1. BiInGa2O6 (R3): DFT-PBEsol volume 11.5 Å³ per atom
2. Ga2TeSe, sheet, +3% uniaxial strain along a shortest lattice vector: DFT-PBE (remark: doubtful) electron affinity 4.51 eV
3. PtCuAl (I4mm), at 3 GPa: DFT-PBE density of states within about 0.2 eV of the Fermi level 0.363 states/eV per atom, mean Fermi velocity 8.226 10⁵ m/s
4. SrRuO3 (I4/mcm), +1% biaxial strain in the (001) plane: DFT-r2SCAN density of states within about 0.2 eV of the Fermi level 0.250 states/eV per atom, spin polarisation near the Fermi level -94.80 %, largest spin moment on one atom 1.104 μB [observed: unstrained SrRuO3 (perovskite, Pnma): ordered moment = 1.4 μB (for Ru, neutron diffraction)]
5. Nb4S5Se3 (P3m1), biaxial ε∥ = +2%, (0001) plane: PBE+D3(BJ) energy relative to the unstrained cell 10.07 meV/atom, mean in-plane stress, positive in tension 4.111 GPa
6. Mg4Zn3O7 (Cm), uniaxially strained by -1.5% along [001]: rigid-ion Morse (force field) energy relative to the unstrained cell 1.846 meV/atom, uniaxial stress, positive in tension -4.157 GPa
7. orthorhombic ruthenium diboride, uniaxially strained by -2.4% along [100]: PET-MAD-S 1.6 (machine-learned potential) energy relative to the unstrained cell 6.730 meV/atom, uniaxial stress, positive in tension -10.38 GPa
8. Mo2SSe3 (P-3m1), ε_biax = +1.5% in the (0001) plane, all other strains zero: r2SCAN+rVV10 mean electron mass 0.64 electron masses
9. SnMg (Fm-3m): optB86b-vdW (remark: doubtful: the cell is unstable against strain in DFT) elastic constant C11 93.49 GPa, elastic constant C12 13.39 GPa, elastic constant C44 -14.47 GPa
10. GaAlCO (P63mc), cell parameters taken from InAlCO: DFT-HSE06 theoretical smallest direct gap 1.278 eV
11. LaSc2S4I (P4/mmm): DFT-r2SCAN elastic Debye temperature 236.8 K
12. half-Heusler ZrCoBi, uniaxially strained by -1.5% along [110]: DFT (LDA) energy relative to the unstrained cell 2.417 meV/atom, uniaxial stress, positive in tension -2.708 GPa
13. TiW (Cmmm), biaxial ε∥ = +0.8%, (010) plane: EAM (force field) lowest optical phonon at the zone centre (negative if imaginary) 100.8 cm⁻¹
14. ScInN2 (P4/mmm): DFT (LDA) bulk modulus 203 GPa
15. Zr3Ta3C4 (P-3m1), under 5 GPa: DFT-PBEsol density of states within about 0.2 eV of the Fermi level 0.441 states/eV per atom
16. AlBAs2 (I212121), [001] axis strained by -3%, remaining dimensions unchanged: DFT-r2SCAN mean distance to the nearest neighbour 2.180 Å, shortest distance from As to its first shell of neighbours 2.101 Å, longest distance from As to its first shell of neighbours 2.121 Å
17. copper (Cu), under 12 GPa: DFT-PBEsol lattice constant a 3.493 Å, density 9.902 g/cm³, mean distance to the nearest neighbour 2.470 Å, shortest distance from Cu to its first shell of neighbours 2.470 Å, longest distance from Cu to its first shell of neighbours 2.470 Å, change in volume -6.004 % [observed: Cu (Fm-3m) at ambient pressure: density = 8933 kg/m³, or 8.933 g/cm³; Cu (fcc, Fm-3m) at ambient pressure: a = 3.615 Å (precise measurement)]
18. Mg2ZnO3 (Immm), biaxial ε∥ = -2.4%, (010) plane: rigid-ion Morse (force field) volume 9.1 Å³ per atom
19. WGeSi (Cm): DFT (LDA) density of states within about 0.2 eV of the Fermi level 0.160 states/eV per atom
20. Ca4NSbBr2 (I-4m2), under 4 GPa: DFT-PBEsol theoretical band gap 1.19 eV
21. Sc2AlP3 (P-6m2): WC density of states within about 0.2 eV of the Fermi level 0.190 states/eV per atom
22. CaHfO2I2 (P4mm), under 2 GPa: DFT (LDA) volume 19.7 Å³ per atom
23. Co3PtNi3 (R3m): EAM (force field) volume 11.5 Å³ per atom
24. Ba2TaIrO6 (P4/mmm): optB88-vdW energy of formation -2.75 eV per atom